compound & space group & system & theory & remark & surface energy [J/m2] & measured \\
\hline
rock-salt lanthanum arsenide(001) & - & 15.5 Å slab & r2SCAN meta-GGA & - & 0.63 & - \\
Nb2Hf(11-20) & P-3m1 & 4.7 Å slab & DFT (PBEsol) & - & 2.04 & - \\
yttrium fluoride(10-10) & P-3m1 & 13.6 Å slab & DFT (PBEsol) & - & 0.36 & - \\
C40 tantalum disilicide(0001) & - & 11.0 Å slab & DFT (PBEsol) & doubtful: it includes the strain energy of another functional's geometry & 2.64 & - \\
Ga5As4Sb(11-20) & R3m & 8.3 Å slab & DFT (PBEsol) & doubtful: it includes the strain energy of another functional's geometry & 0.63 & - \\
HgCdSeTe(11-20) & R3m & 8.9 Å slab & DFT (PBEsol) & - & 0.22 & - \\
TaSrNO2(010) & Pmc2_1 & 23.0 Å slab & MACE-MPA-0 (machine-learned potential) & - & 1.40 & - \\
Ni2B & I4/mcm & (101) surface, 8.0 Å film & vdW-DF2 & doubtful: it includes the strain energy of another functional's geometry & 1.59 & - \\
zinc-blende AlP & F-43m & (110) surface, 9.7 Å film & DFT-LDA & doubtful: it includes the strain energy of another functional's geometry & 1.12 & - \\
TiHf2N3(100) & C2/m & 13.2 Å slab & r2SCAN meta-GGA & doubtful: it includes the strain energy of another functional's geometry & 1.79 & - \\
ZnMgNF(11-20) & P-6m2 & 5.3 Å slab & SevenNet-0 (machine-learned potential) & - & 0.76 & - \\
Co2PBr(11-20) & P-6m2 & 6.4 Å slab & DFT (PBEsol) & - & 0.78 & - \\
Cr2Nb2CN(110) & P4mm & 8.6 Å slab & DFT (PBEsol) & doubtful & 2.16 & - \\
GaCaGeH(11-20) & P3m1 & 4.2 Å slab & PET-OMat-S (machine-learned potential) & - & 0.72 & - \\
MoCo & P4/mmm & (101) surface, 17.0 Å film & rVV10 & doubtful: it includes the strain energy of another functional's geometry & 2.77 & - \\
TiSi & Cmmm & (010) surface, 6.3 Å film & DFT (PBE) & - & 1.10 & - \\
TiZrSi2(100) & P2_1/m & 15.4 Å slab & DFT (PBEsol) & - & 2.03 & - \\
CaAgAs & P63/mmc & (11-20) surface, 11.1 Å film & TPSS & doubtful: it includes the strain energy of another functional's geometry & 0.84 & - \\
tetragonal rutile vanadium dioxide(100) & - & 9.1 Å slab & DFT-LDA & doubtful: it includes the strain energy of another functional's geometry & 1.03 & - \\
rock-salt barium sulfide(110) & - & 13.7 Å slab & PBE+D3(BJ) & doubtful: it includes the strain energy of another functional's geometry & 0.85 & - \\
Ga4Na(100) & I4/mmm & 8.4 Å slab & PET-OMAD-S (machine-learned potential) & - & 0.59 & - \\
PtSeTe(11-20) & P3m1 & 3.9 Å slab & DFT (PBEsol) & - & 0.72 & - \\
MgAg & R-3m & (11-20) surface, 8.9 Å film & WC & doubtful: it includes the strain energy of another functional's geometry & 0.92 & - \\
cuprous oxide(111) & Pn-3m & 9.8 Å slab & vdW-DF-C09 & doubtful: it includes the strain energy of another functional's geometry & 1.18 & - \\
orthorhombic tridymite (silica) & C222_1 & (110) slab, 4.4 Å slab & DFT (PBE) & - & 0.55 & SiO2 (amorphous): mean surface energy = 0.259 J/m² (296 K, surface in air, HF solution calorimetry) \\
CoNiB2 & Amm2 & (010) surface, 8.8 Å film & PET-OMat-S (machine-learned potential) & - & 2.73 & - \\
pseudobrookite-type magnesium dititanate(001) & - & 10.0 Å slab & rigid-ion Morse (force field) & - & 1.41 & - \\
Al2Ga3Sb5(11-20) & R3m & 4.4 Å slab & PET-OMat-S (machine-learned potential) & - & 0.41 & - \\
wurtzite indium nitride(11-20) & P6_3mc & 7.1 Å slab & RPBE & doubtful: it includes the strain energy of another functional's geometry & 1.13 & - \\
LaYO3 & P21/m & (010) surface, 3.8 Å film & DFT (PBEsol) & - & 1.01 & - \\
InGaAlAs3 & Cm & (010) surface, 4.2 Å film & PET-OMAD-S+D3(BJ) (machine-learned potential) & - & 0.80 & - \\
marcasite iron ditelluride(110) & Pnnm & 11.9 Å slab & DFT (PBE) & doubtful: it includes the strain energy of another functional's geometry & 0.85 & - \\